Calculated properties

formula  system  functional  remark  result
reaction Rh(EtCp)(cod)* → Rh(cyclo[C(CHCH3)CHCHCHCH])(cod)* + H* on Rh(211) precovered with 1.1 (EtCp) per nm²  1.78 nm² cell, cod: 1,5-cyclooctadiene  RPBE//rev-vdW-DF2  -  ETS − E(gas-phase reactant) 2.48 eV; transition-state destabilization relative to the clean surface, both energies referenced to the gas (positive = less stable) 1.45 eV
surface reaction Mo(CH2CHCH2)4_ads → Mo(CH2CHCH2)3(CH2CHCH)_ads + H_ads on Mo(110) with 9.1 × 10¹⁴ cm⁻² of preadsorbed CO  1.75 nm² cell  r2SCAN+rVV10//rev-vdW-DF2  the same calculation in rev-vdW-DF2 missed its lab check on clean surfaces' barriers; a lower path may have been missed  ETS − E(gas-phase reactant) -0.80 eV
HCOOH* dissociation to HCO* + OH* on Ir(211) with 1.6 acac/nm² preadsorbed  1.82 nm² cell, acac: acetylacetonate  optB88-vdW//rev-vdW-DF2  the same calculation in rev-vdW-DF2 missed its lab check on clean surfaces' barriers; the layer has a lower arrangement that the search missed; counts from the reactant's rearranged layer; the top may be too high, as its layer is in a higher form than the reactant's; the search may have missed a lower arrangement of the layer; any barrier to entering the layer is left out  ETS − E(gas-phase reactant) -0.38 eV
the reaction CH3CH(CH3)OH* → CH3CH(CH2)OH* + H* on Ru(0001) precovered with 0.6 cymene per nm²  1.59 nm² cell, cymene: p-cymene  RPBE//rev-vdW-DF2  any barrier to entering the layer is left out  ETS − E(gas-phase reactant) 1.10 eV